Computed values

Crystal	Symmetry	Case	Method	Result
rhombohedral Zr3SeS5	R3, no. 146	-0.5% biaxial strain in the (0001) plane	HSE06+D3	lattice constant a 6.337 Å; lattice constant c 18.25 Å; density 4.024 g/cm³; mean distance to the nearest neighbour 2.564 Å; shortest distance from S to its first shell of neighbours 2.549 Å; longest distance from S to its first shell of neighbours 2.553 Å
hexagonal RbCuTe	P-6m2, no. 187	-	PBEsol	lowest optical phonon at the zone centre (negative if imaginary) 68.02 cm⁻¹